Computed values

According to PBE, the (100) orthorhombic ordered Hf<sub>0.5</sub>Ti<sub>0.5</sub>Si surface (space group Pmn2<sub>1</sub>, no. 31) (3.7 Å slab) has a calculated bandgap of 0.0 eV.

At the PBE+D3(BJ) level, WMo2S3Se3 (space group Cm) shows a directionally averaged hole effective mass (harmonic mean) of 0.745 mₑ.